Calculated properties

crystal, case, theory, remark, BE(Sn 3d5/2) relative to E_vac of the surface prior to adsorption (single-line experimental calibration) [eV]
clean GaN(10-10) surface, "Sn atom (bonded to 4 N, and to N of the surface) of intact adsorbed Sn(NMe2)4, coverage 1.01 per nm²", PBEsol ΔSCF on r2SCAN+rVV10 geometries, "its lab check passed, but had no case like this; its calibration, in a metal, may not carry over", 491.29